Computed values

1. decomposition of adsorbed SiH3CH3 to adsorbed CH3 and SiH3 over Ni/Si-terminated NiSi(111) with 2.6 preadsorbed silicon atoms per square nanometer, 1.16 nm² cell: r²SCAN+rVV10//rev-vdW-DF2 (remark: the same calculation in rev-vdW-DF2 missed its lab check on clean surfaces' barriers) transition-state energy relative to the adsorbed reactant 1.42 eV, reverse barrier height, Eb,rev, from products at infinite separation on the surface 2.36 eV, transition-state energy relative to the gas-phase reactant 1.11 eV